CaPdCuP2 (space group I-4m2, no. 119) by r2SCAN → atomic volume 16.0 Å3/atom
Rb2AsI5 (space group I4mm, no. 107) by r2SCAN → ΔEf -1.11 eV atom⁻¹
TiAgB (space group Cmcm, no. 63) by PBEsol → ΔEf -0.55 eV atom⁻¹
TaPt (space group P4/nmm, no. 129) by PBEsol → elastic constant C13 190.9 GPa, elastic constant C33 371.1 GPa, elastic constant C44 135.0 GPa, ħω_p (directional average) 5.125 eV, basal-plane Drude plasma energy ħω_p 5.584 eV, Drude plasma frequency for light polarized along c 4.054 eV
CuZnSn2Sb4 (space group I-4, no. 82), pressurized to 4.5 GPa by HSE06 → near-Fermi-level density of states (DOS, window half-width ≈ 0.2 eV) 0.271 states/eV per atom
Na3TeO3F3 (space group R3, no. 146) by r2SCAN+D4 (remark: without LO-TO splitting) → highest-frequency Γ mode without LO–TO splitting 793 cm^-1
ZrWAlC (space group P-3m1) by r2SCAN → near-Fermi-level density of states (DOS, window half-width ≈ 0.2 eV) 0.327 states/eV per atom
Al3GaO4 (space group P1, no. 1), +2.4% [001] uniaxial strain by r2SCAN → static dielectric constant κ 6.7